{"compound": "LaRh (010) grown on BeO₂H₂ (001)", "method": "r²SCAN+rVV10", "remark": "this method failed a lab check: work of separation", "work of interfacial separation [J/m²]": 0.565}
{"compound": "tungsten digermanide on top of cadmium sulfide (0001)", "method": "r²SCAN with HSE06 band edges", "remark": "this method failed a lab check: a barrier's change between two contacts on one III–V crystal; this method failed a lab check: a barrier's change between two nitrides or other such compounds on Si or Ge", "ΦBn [eV]": 0.0546, "ΦBp [eV]": 2.11}
{"compound": "cadmium fluoride (111)–iridium (111) interface", "method": "r²SCAN+rVV10", "remark": "this method failed a lab check: a work of adhesion's change between two substrates", "work of separation (WoS) [J/m²]": 0.880, "W_adh (upper limit 2 × metal surface energy) [J/m²]": 0.883, "wetting angle [deg]": 134}
{"compound": "AlLa₂Sb₄", "space_group": "P4̄m2", "method": "r²SCAN+rVV10", "G-modulus [GPa]": 34, "E [GPa]": 86}
{"compound": "molybdenum diselenide (0001) covered by lanthanum yttrium oxide (100), coincidence cell 2", "method": "r²SCAN+rVV10 with HSE06 band edges", "valence band offset Ev(film) − Ev(substrate) [eV]": -1.35, "conduction band offset Ec(film) − Ec(substrate) [eV]": 3.60}
{"compound": "scandium monoselenide (100) grown on silica (001) (I4̄2d)", "method": "r²SCAN+rVV10", "shortest interatomic distance across the interface [Å]": 1.87, "interfacial dipole [eV]": -3.57}
{"compound": "barium magnesium tungstate (100) grown on zinc selenide (100), coincidence cell 2", "method": "r²SCAN+rVV10", "work of interfacial separation [J/m²]": 1.30, "shortest interatomic distance across the interface [Å]": 1.90, "interfacial dipole [eV]": -2.52}
{"compound": "chromium aluminum carbide (0001) grown on gallium phosphide (111)B", "method": "r²SCAN+rVV10", "remark": "this method failed a lab check: work of separation", "work of interfacial separation [J/m²]": 3.60}